DFT results

rev-vdW-DF2 predicts that Ni(CO)4 on the Ni/Si-terminated (111) surface of NiSi at an initial I coverage of 4.3 atoms nm⁻² (slab area 1.16 × 10⁻¹⁴ cm² per cell) has a Ni-C bond length of the adsorbed species of 1.81 Å and a C-O bond length of the adsorbed species of 1.15 Å.